{"formula": "rutile TiO2", "sg": "P42/mnm", "case": "interstitial Mn", "xc": "HSE06", "remark": "a lower state may be missing; less sure for a partly filled d or f shell; a charge may not be stable; an unsure finite-size correction; the host's gap is unsure; this method missed its lab check", "transition level above valence band (+7/+4) [eV]": 0.10, "transition level below conduction band (+7/+4) [eV]": 3.31}
{"formula": "elementary step SiClI2* → SiClI* + I* on Si-terminated MoSi2(10-11) (hexagonal phase)", "xc": "r2SCAN+rVV10//rev-vdW-DF2", "remark": "the same calculation in rev-vdW-DF2 missed its lab check; the surface itself rearranges", "activation barrier from the adsorbed reactant [eV]": 0.11}
{"formula": "interstitial Sn in amorphous Ta2N", "case": "largest-void insertion with ionic relaxation, mean of the per-site values", "xc": "RPBE on r2SCAN geometries", "remark": "the same calculation in r2SCAN missed its lab check; a learned potential made the glass; the glass settled further at some sites; single hops understate the barrier to diffusion", "barrier of the easiest single hop [eV]": 1.97, "solution energy at the easiest hop's saddle (against bulk Sn) [eV]": 3.13}
{"formula": "elementary step RuO3* + * → RuO2* + O* on Ru(0001)", "xc": "harmonic transition-state theory on r2SCAN+rVV10//rev-vdW-DF2", "remark": "the same calculation in rev-vdW-DF2 missed its lab check on barriers; the saddle has no imaginary mode on a rigid slab", "log10 of the forward rate constant in s⁻¹ (200 °C)": 9.0, "log10 of the forward rate constant in s⁻¹ (300 °C)": 9.7, "log10 of the forward rate constant in s⁻¹ (400 °C)": 10.1, "log10 of the backward rate constant in s⁻¹ (300 °C, per site at unit coverages)": 2.6, "log10 of the reaction probability per collision from the gas (300 °C)": 0.0}
{"formula": "amorphous multicomponent oxide with In, Ga and Zn cations in a mole ratio of 10:1:1", "case": "O atom (bonded to 3 In and 1 Zn; 2.68 Å from the defect) at interstitial H (charge -1; as a hydroxyl; nearest metals In at 2.5 Å, In at 2.8 Å, In at 2.8 Å, Ga at 2.8 Å and Zn at 2.9 Å)", "xc": "LAK on r2SCAN geometries", "remark": "such values missed their lab check; a learned potential made the glass; it may ionize in a larger cell; metals trap two of the electrons, and in HSE06 such forms are almost never as stable as charge +1; includes a lasting rearrangement of the glass", "quadrupole coupling C_Q of ¹⁷O [MHz]": 2.05}
{"formula": "surface-hydroxylated (0001) α-Al2O3 (areal density of bridging OH = 15.3 nm⁻²)", "case": "surface O atom (bonded to H and 2 Al, and to Ge of the adsorbate; donating 2 H bonds to O; 0.1 Å above the adsorbate-free surface's top heavy atom) beside intact adsorbed GeH2, surface concentration Γ = 0.73 nm⁻²", "xc": "PBEsol ΔSCF on r2SCAN+rVV10 geometries", "remark": "its lab check passed, but had no case like this", "core-level O 1s binding energy (from the vacuum level of the adsorbate-free surface, calibrated to one measured line) [eV]": 536.29, "core-level O 1s binding-energy shift (relative to the substrate's own line) [eV]": 1.95}
{"formula": "Al–Cl bond cleavage in Al(N(CH3)2)2Cl* to give Al(N(CH3)2)2* and Cl* on the Al-terminated (110) surface of Al3Ti", "xc": "rev-vdW-DF2", "remark": "this method missed its lab check", "activation barrier from the adsorbed reactant [eV]": 0.40, "energy of the transition state relative to the gas-phase reactant [eV]": -2.42}
{"formula": "gas-phase dissociative ionization e⁻ + Si(CH2SiMe3)Cl3 → SiCl3 + CH2SiMe3⁺ (rearranged) + 2 e⁻", "xc": "r2SCAN-D4//ωB97X-D3(BJ)", "remark": "not checked against measurements", "thermochemical threshold energy at 0 K [eV]": 10.27}
{"formula": "polar orthorhombic (Pca21) ZrO2 with uncompensated vacancies on 1.56% of the O sites", "case": "(001) film at -2% biaxial strain, Zr32O63 cell", "xc": "LDA", "remark": "not checked against measurements", "lattice constant a [Å]": 5.108, "lattice constant b [Å]": 4.916, "lattice constant c [Å]": 5.097}
{"formula": "Ta(NH)* + HBr* formation from Ta(HBr)(NH)* on the (10-11) plane of ε-TaN with a terminating N layer", "xc": "rev-vdW-DF2", "Ta-Br distance in the transition state (breaking bond) [Å]": 3.28, "magnitude of the transition state's imaginary frequency (rigid slab) [cm-1]": 46, "net Bader charge on the adsorbate in the transition state [e]": -0.30, "zero-point correction to the forward barrier [eV]": 0.01}
{"formula": "rhombohedral (R3m) InGaZnO4 in which 6.25% of the In is replaced by Ta ([Ta] = 7.7×10²⁰ cm⁻³)", "case": "periodically doped crystal, Ga and Zn segregated by layer, neutral dopants, cell held at the pristine r2SCAN size and shape, no spin-orbit interaction", "xc": "LAK on r2SCAN geometries", "remark": "the same calculation in HSE06 missed its lab check", "optical effective mass of the electrons [m_e]": 0.532, "unscreened plasma energy [eV]": 1.99}
{"formula": "amorphous oxide of In and Ga in the atomic ratio 1:2", "case": "O atom (neighbours Ga at 1.81 Å (which has 3 O), Ga at 1.98 Å (6 O), In at 2.02 Å (6 O); 3.26 Å from the defect) at an O vacancy (charge +1; the missing O was bonded to 2 In and 1 Ga; nearest metals Ga at 1.9 Å, In at 2.1 Å, In at 2.7 Å, Ga at 3.5 Å and Ga at 3.5 Å)", "xc": "HSE06 on r2SCAN geometries", "remark": "a learned potential made the glass; this form is never the stable one in HSE06", "net s spin on the atom (in its PAW sphere) [electrons]": 0.003, "net p spin on the atom (in its PAW sphere) [electrons]": 0.056}
{"formula": "the gas-phase reaction ReCp(CO)2(NH3) → ReCp(CO)2 + NH3", "xc": "a collision-limit estimate on r2SCAN-D4//PBE0-D3(BJ)", "remark": "not checked against measurements", "log10 of an upper bound on the high-pressure rate constant in s⁻¹ (200 °C)": 0.3, "log10 of an upper bound on the high-pressure rate constant in s⁻¹ (300 °C)": 3.3, "log10 of an upper bound on the high-pressure rate constant in s⁻¹ (400 °C)": 5.4}
{"formula": "elementary step CCCCC* → CCC* + C2* on CoAl(110) with mixed Al/Co termination", "xc": "r2SCAN+rVV10//rev-vdW-DF2", "remark": "not checked against measurements; the program warned about an electronic state; the energy of spin polarization is rev-vdW-DF2's; the slab's lower magnetic state isn't used", "reaction energy (each species adsorbed separately) [eV]": 0.07}
{"formula": "OH-terminated amorphous SiO2 (4.1 OH nm⁻²)", "case": "surface O atom (bonded to H and Si, and to Hf of the adsorbate; donating an H bond to O; 0.4 Å below the adsorbate-free surface's top heavy atom; one of 2 alike) beside intact adsorbed HfI4, surface concentration Γ = 0.69 nm⁻²", "xc": "r2SCAN on r2SCAN+rVV10 geometries", "remark": "one small patch, and a learned potential made the glass; the surface is metastable, as it has a lower form", "Bader charge of O (ground state) [e]": -1.54, "Bader charge of O (with the core hole, counting its charge) [e]": -0.93, "range of the initial-state O 1s shifts over the like atoms (highest less lowest) [eV]": 0.14}
{"formula": "CO on O-precovered Rh(211) (15.0 O/nm²)", "case": "slab cell with a surface area of 1.07 nm²", "xc": "rev-vdW-DF2", "remark": "an adsorbed state may be short-lived; the search may have missed a lower arrangement of the layer", "shortest bond from adsorbate C to surface Rh [Å]": 2.05, "C-O bond length within the adsorbate [Å]": 1.15}
{"formula": "Ir (iridium)", "sg": "No. 225", "case": "diffusion of interstitial boron, B2H6 and H2 partial pressures of 1 bar each, dilute-solution approximation, compound formation neglected", "xc": "r2SCAN + harmonic transition-state theory", "remark": "this method missed its lab check on diffusivities", "log10 of the permeability in atoms/(m s) (100 °C)": -15.9}
{"formula": "wurtzite BeO", "sg": "P63mc", "case": "Mg on Be's site", "xc": "DD-RSH-CAM", "remark": "this charge state isn't settled", "distance from the Mg atom to its nearest neighbour, O (charge -2) [Å]": 1.86, "displacement of the Mg atom from the lattice site (charge -2) [Å]": 0.16}
{"formula": "electron-induced ion-pair dissociation of gaseous Rh(CO)2(NO) into NO⁺ and Rh(CO)2⁻", "xc": "ωB97M-V//ωB97X-D3(BJ)", "remark": "not checked against measurements", "thermochemical threshold energy at 0 K [eV]": 9.12}
{"formula": "Lu5Ir3", "sg": "No. 193", "case": "r2SCAN-optimized geometry", "xc": "PBEsol + Boltzmann transport with a constant mean free path", "remark": "not checked against measurements", "transverse orbital magnetoresistance Δρ/ρ (averaged over three axes, with field times mean free path at 100 T nm) [%]": 3.4, "transverse orbital magnetoresistance Δρ/ρ (averaged over three axes, with field times mean free path at 1000 T nm) [%]": 76, "longitudinal orbital magnetoresistance Δρ/ρ (averaged over three axes, with field times mean free path at 100 T nm) [%]": 1.9, "longitudinal orbital magnetoresistance Δρ/ρ (averaged over three axes, with field times mean free path at 1000 T nm) [%]": 24}
{"formula": "bare (100) face of TiN", "case": "Cl atom (bonded to Ti of the surface) of reacted Si(nPr)Cl3 (split into C3H7Cl2Si (on Ti) and Cl (on Ti)), surface concentration Γ = 0.86 nm⁻²", "xc": "RPBE ΔSCF on r2SCAN+rVV10 geometries", "remark": "its lab check passed, but had no case like this; other products may be lower", "core-level Cl 2p3/2 binding energy (from the Fermi level, calibrated to one measured line) [eV]": 198.06}
{"formula": "Mo3Sb7 (molybdenum antimonide)", "sg": "No. 229", "case": "r2SCAN-optimized geometry", "xc": "r2SCAN + Boltzmann transport with a constant relaxation time", "remark": "this method missed its lab check on Hall coefficients for a constant mean free path", "ordinary weak-field Hall coefficient at 295 K (negative if electron-like) [×10⁻¹⁰ m³/C]": 0.672}
{"formula": "Ge–H oxidation reaction between GeH3-H and H2O2 in water", "case": "single-step oxidation in 1 M etchant, 3 extra water molecules treated explicitly", "xc": "LC-ωPBE-D3(BJ)/SMD//B3LYP-D4", "remark": "this method missed its lab check", "Gibbs energy of the reactant complex relative to the separated reactants (25 °C) [kJ/mol]": 26.8, "Gibbs energy of the transition state relative to the separated reactants (Ge-O forms, H-O forms, Ge-H breaks, O-O breaks and 4 H transfers, 25 °C) [kJ/mol]": 194.5, "Gibbs energy of the product complex relative to the separated reactants (25 °C) [kJ/mol]": -342.9}
{"formula": "decomposition of adsorbed HCOOH to adsorbed HCO and adsorbed OH on Mo(110) with 5.3 preadsorbed Cl atoms per nm²", "case": "slab cell with a surface area of 1.12 nm²", "xc": "harmonic transition-state theory on r2SCAN+rVV10//rev-vdW-DF2", "remark": "the same calculation in rev-vdW-DF2 missed its lab check on clean surfaces' barriers; the layer rearranges into a higher form than its reference, and a lower one may exist; any barrier to entering the layer is left out", "log10 of the reaction probability per collision from the gas (300 °C, if the layer doesn't block it)": 0.0}